First-principles data

Task: estimate the DFT (r2SCAN) result for C40 chromium disilicide (P6_222) (biaxially strained by -1.5% in the (0001) plane).
Answer: energy relative to the unstrained structure 8.003 meV per atom and mean in-plane stress (negative in compression) -7.633 GPa

Q: What does DFT (r2SCAN) give for Cd2Mg2SeTe3 (P3m1) ([1-100]–[11-20] shear strain: +1.5%)?
A: The energy relative to the unstrained structure is 0.316 meV per atom and the τ is 0.207 GPa.

Task: estimate the DFT (PBEsol) result for Ag2CdSnSe4 (I-42m) ((110) biaxial strain, ε_∥ = +4.5%, ε_⊥ = 0).
Answer: energy relative to the unstrained structure 36.62 meV per atom and mean in-plane stress (negative in compression) 4.335 GPa

Q: What does PET-MAD-S 1.6 (machine-learned potential) give for ZrRhSb (F-43m) (+1.5% biaxial strain in the (110) plane)?
A: The energy relative to the unstrained structure is 6.572 meV per atom and the mean in-plane stress (negative in compression) is 3.297 GPa.

Task: estimate the DFT (PBEsol) result for MgCd3S4 (P-43m) (biaxially strained by -0.8% in the (001) plane).
Answer: energy relative to the unstrained structure 0.471 meV per atom and mean in-plane stress (negative in compression) -0.394 GPa

Q: What does DFT (PBEsol) give for 4H-carborundum (biaxially strained by -3.6% in the (0001) plane)?
A: The energy relative to the unstrained structure is 54.83 meV per atom and the mean in-plane stress (negative in compression) is -24.91 GPa.

Q: What does GFN1-xTB (tight binding) give for rhombohedral tungsten(IV) sulfide (uniaxial strain ε = +0.5% along [11-20]) (remark: doubtful: it relaxed to a cell whose proportions differ from the given one's by over 8%)?
A: The energy relative to the unstrained structure is 0.260 meV per atom and the σ (uniaxial, tension positive) is 0.958 GPa.

Task: estimate the DFT (r2SCAN) result for Ag2PbBr4 (C2/m) (biaxially strained by +1.5% in the (010) plane) (remark: doubtful: it relaxed to a cell whose proportions differ from the given one's by over 8%).
Answer: energy relative to the unstrained structure 1.198 meV per atom and mean in-plane stress (negative in compression) 0.393 GPa

Q: What does GFN1-xTB (tight binding) give for Cu7Ge (Fm-3m) ([110]–[001] shear strain: +2.25%)?
A: The energy relative to the unstrained structure is 0.657 meV per atom and the τ is 0.596 GPa.

Task: estimate the vdW-DF3-opt1 result for LaInF6 (Fm-3m) (biaxially strained by -1% in the (001) plane).
Answer: energy relative to the unstrained structure 2.843 meV per atom and mean in-plane stress (negative in compression) -2.161 GPa

Q: What does DFT (PBEsol) give for B2NP (P-4m2) (biaxially strained by -2% in the (001) plane)?
A: The energy relative to the unstrained structure is 11.43 meV per atom and the mean in-plane stress (negative in compression) is -10.75 GPa.

Q: What does DFT (r2SCAN) give for SrMg3SnN4 (Cm) (biaxially strained by +2.25% in the (001) plane)?
A: The energy relative to the unstrained structure is 6.886 meV per atom and the mean in-plane stress (negative in compression) is 3.291 GPa.

Q: What does DFT (PBEsol) give for LiScPb2O6 (R3) (-0.8% uniaxial strain along [11-20])?
A: The energy relative to the unstrained structure is 0.350 meV per atom and the σ (uniaxial, tension positive) is -1.106 GPa.

Q: What does DFT (PBEsol) give for Sc2InAl2N5 (R-3m) (biaxially strained by -3.6% in the (0001) plane)?
A: The energy relative to the unstrained structure is 47.97 meV per atom and the mean in-plane stress (negative in compression) is -21.76 GPa.

Q: What does DFT (PBEsol) give for tetragonal SrTiO3 (I4/mcm) (+2.4% shear strain between [110] and [001])?
A: The energy relative to the unstrained structure is 2.036 meV per atom and the τ is 2.451 GPa.

Task: estimate the r2SCAN+D3(BJ) result for CdI2-type silicon(IV) sulfide (uniaxial strain ε = +0.75% along [11-20]).
Answer: energy relative to the unstrained structure 0.605 meV per atom and σ (uniaxial, tension positive) 1.496 GPa

Q: What does GFN1-xTB (tight binding) give for AlB3N4 (Cm) (-0.8% uniaxial strain along [100]) (remark: doubtful: it relaxed to a cell whose proportions differ from the given one's by over 8%)?
A: The energy relative to the unstrained structure is 0.136 meV per atom and the σ (uniaxial, tension positive) is -0.598 GPa.

Q: What does AM05 give for NiAs-type baria (biaxially strained by -2% in the (10-10) plane)?
A: The energy relative to the unstrained structure is 7.149 meV per atom and the mean in-plane stress (negative in compression) is -2.882 GPa.

Task: estimate the SevenNet-l3i5 (machine-learned potential) result for Ca4N2ClI (R-3m) (biaxially strained by +1.2% in the (11-20) plane).
Answer: energy relative to the unstrained structure 1.987 meV per atom and mean in-plane stress (negative in compression) 1.225 GPa

Task: estimate the DFT (r2SCAN) result for LaYMo2N6 (Pm) (uniaxial strain ε = -1.2% along [001]).
Answer: energy relative to the unstrained structure 0.784 meV per atom and σ (uniaxial, tension positive) -1.293 GPa

Task: estimate the PET-OMAD-S (machine-learned potential) result for GaBP2 (P3m1) (+2.4% biaxial strain in the (10-10) plane, other dimensions held).
Answer: energy relative to the unstrained structure 14.88 meV per atom and mean in-plane stress (negative in compression) 6.059 GPa

Q: What does rVV10 give for Hf2SnSSe5 (P3m1) (uniaxial strain ε = +1.6% along [11-20])?
A: The energy relative to the unstrained structure is 2.023 meV per atom and the σ (uniaxial, tension positive) is 1.553 GPa.

Task: estimate the DFT (r2SCAN) result for indium monoantimonide ((111) biaxial strain, ε_∥ = +4.5%, ε_⊥ = 0).
Answer: energy relative to the unstrained structure 41.54 meV per atom and mean in-plane stress (negative in compression) 3.808 GPa

Q: What does DFT (r2SCAN) give for MgBi2O6 (P4_2/mnm) (uniaxial strain ε = +1% along [001])?
A: The energy relative to the unstrained structure is 0.878 meV per atom and the σ (uniaxial, tension positive) is 2.179 GPa.